NaCdSb in Pnma; HSE; calculated electronic band gap 0.62 eV